Calculated properties

NaFeTi$_{3}$O$_{8}$ [Cm] by r2SCAN+U -> energy offset ΔE to the next same-spin valence band 0.13 eV
CsTlPb$_{2}$Cl$_{6}$ [Amm2] by r2SCAN+rVV10 -> m$_{h}$* along c 0.33 m_0, m*$_{h}$,a 0.34 m_0, hole effective mass along b 0.46 m_0
PdAu$_{4}$Zn$_{5}$ [P4/mmm] by r²SCAN -> heat of formation -0.30 eV/atom
BaAuInGe$_{2}$ [I4mm] by r²SCAN -> reflectance at 450 nm 47 %, reflectance at 550 nm 56 %, reflectance at 633 nm 59 %, reflectance at 650 nm 60 %
BaTaS$_{3}$ [P6$_{3}$/mmc] by r²SCAN -> average volume of barium atoms by Bader partitioning 26.7 Å³, average volume of tantalum atoms by Bader partitioning 12.1 Å³, average volume of sulfur atoms by Bader partitioning 26.5 Å³
Cu2RhSeS2 [C2/m, No. 12] by r²SCAN -> average Cu Bader charge 0.53 e, average Rh Bader charge 0.48 e, average Se Bader charge -0.39 e, average S Bader charge -0.57 e
Sc5TiAu4 [P4/mmm] by r²SCAN -> average Sc Bader charge 1.53 e, average Ti Bader charge -0.79 e, average Au Bader charge -1.72 e
ThCr2Si2-type TlCo$_{2}$S$_{2}$ by r²SCAN (remark: metallic, and in good metals electrons carry most of the heat) -> ratio of bulk modulus to shear modulus 2.05, longitudinal sound velocity 3.61 km s⁻¹, transverse sound velocity 1.96 km s⁻¹, Debye velocity 2.19 km s⁻¹, characteristic Debye temperature Θ 245 K, κ$_{min}$ 0.59 W/mK
Sr$_{2}$ZnGa$_{2}$ [C2/m] by r²SCAN -> g(E$_{F}$) 0.58 per eV per atom
Sr3Fe2SnO9 [P-3m1] by r2SCAN+U -> G-modulus 95.7 GPa, Young's modulus 239 GPa, Poisson's ratio ν 0.25, D$_{calc}$ 5.84 g/cm³, bulk modulus B 160 GPa, universal elastic anisotropy (A$_{U}$) 0.01
CaRhPdGa$_{2}$ [I-4m2] by r²SCAN -> reflectance at 450 nm 52 %, reflectance at 550 nm 61 %, reflectance at 633 nm 61 %, reflectance at 650 nm 60 %
NiPd$_{6}$Cu [P4/mmm] by r²SCAN -> local magnetic moment on Ni 1.10 μ_B